r2SCAN meta-GGA gives the (001) facet of orthorhombic Fe5Ga3Ge2 [Cmcm] a surface energy of 1.47 J/m².
r2SCAN meta-GGA gives the (151) facet of orthorhombic Sr2Ni8P [Amm2] a surface energy of 1.32 J/m².